Re5Nb (space group Cmmm) was studied in PET-OMAD-S (machine-learned potential), where its lowest optical phonon frequency at Γ (imaginary shown as negative) equals -36.20 cm-1.

Pt3FeB4 (space group Pm) was studied in PET-OMat-S (machine-learned potential), where its lowest optical phonon frequency at Γ (imaginary shown as negative) equals 73.56 cm-1.